Calculated properties

Formula  System  Method  Remark  Change in adsorption energy from the clean surface (positive if weaker) [eV]
(CH₃)₂NNH₂ on Ru(0001) with 1.3 dmpd nm⁻² preadsorbed  1.59 nm² cell, dmpd: 2,4-dimethylpentadienyl  r2SCAN+rVV10//rev-vdW-DF2  the same calculation in rev-vdW-DF2 missed its lab check on clean surfaces; the clean surface's cell may differ in width  0.37
Rh(C2H4)2(acac) adsorbed on Rh(111) precovered with 7.6 O per nm²  1.57 nm² cell, acac: acetylacetonate  optB88-vdW//rev-vdW-DF2  the same calculation in rev-vdW-DF2 missed its lab check on clean surfaces; it may split as it lands; the layer has a lower arrangement that the search missed; it binds differently on the clean surface  0.59
(CH₃)₂NNH₂ adsorbed on the Mo(110) surface precovered with 10.7 × 10^14 NH/cm²  supercell area of 1.12 nm²  RPBE//rev-vdW-DF2  the same calculation in rev-vdW-DF2 missed its lab check on clean surfaces; it binds differently on the clean surface  0.62
NH3 adsorbed on Ir(111) precovered with 1.9 hfac per nm²  1.61 nm² cell, hfac: hexafluoroacetylacetonate  optB88-vdW//rev-vdW-DF2  the same calculation in rev-vdW-DF2 missed its lab check on clean surfaces; the clean surface's cell may differ in width  -0.25